alpha-GeTe in R3m
functional: rev-vdW-DF2
formation energy: -0.10 eV per atom
expt.: formation enthalpy = -7.8 kcal/mol (298 K)